Calculated properties

alpha-Al2O3 [R-3c], Sc on Al's site, net spin 1 μB at charge +1 and 0 μB at charge 0
functional: HISS + one-dimensional multiphonon theory with HSE06 coupling
remark: from an extrapolated curve; such values missed their lab check badly, and real capture can be far faster
hole trapping cross-section at 300 K, direct multiphonon mechanism, trap charge 0 before capture: 1.7e-17 cm²